Simulation summary

[PBEsol] Cs2CrF6, thin (110)-oriented layer, ~13 Å thick, outermost F replaced by Cl: mean distance to the closest neighbouring atom = 2.159 Å, thickness between the outermost atoms = 13.00 Å, separation between a replacement atom and the closest atom in the rest of the thin film = 2.227 Å
[r²SCAN] Pd6SnSb2 in P-62m, (10-10) surface, 12.9 Å film: mean distance to the closest neighbouring atom = 2.676 Å, z_max − z_min of the slab's atomic positions = 10.85 Å, shortest interatomic distance d_min = 2.595 Å
[r²SCAN] WMoC in #164, (10-10) face, slab thickness = 7.9 Å: mean distance to the closest neighbouring atom = 2.079 Å, z_max − z_min of the slab's atomic positions = 6.438 Å, shortest interatomic distance d_min = 2.021 Å
[r2SCAN+D3(BJ)] LiC12 in #191, 2D sheet, number of layers: 1: mean distance to the closest neighbouring atom = 1.496 Å, thickness between the outermost atoms = 3.704 Å, lattice parameter along the a axis = 4.280 Å
[r²SCAN] VRh5 in #65, (010) face, slab thickness = 22.5 Å: mean distance to the closest neighbouring atom = 2.605 Å, z_max − z_min of the slab's atomic positions = 20.48 Å, shortest interatomic distance d_min = 2.533 Å
[PBEsol] IrCu, thin (100)-oriented layer, ~11 Å thick ({111} of the parent cubic lattice), outermost Cu replaced by Al: mean distance to the closest neighbouring atom = 2.568 Å, thickness between the outermost atoms = 9.045 Å, separation between a replacement atom and the closest atom in the rest of the thin film = 2.616 Å
[r²SCAN] In4AlAs5 in #82, (100) face, slab thickness = 4.7 Å: mean distance to the closest neighbouring atom = 2.612 Å, z_max − z_min of the slab's atomic positions = 3.721 Å, shortest interatomic distance d_min = 2.489 Å
[PBEsol] Pd4Cu3Ga2, (10-10) film, about 7 Å thick (on the ordered crystal's own axes), with Zn for the outermost Cu: mean distance to the closest neighbouring atom = 2.513 Å, thickness between the outermost atoms = 5.771 Å, separation between a replacement atom and the closest atom in the rest of the thin film = 2.475 Å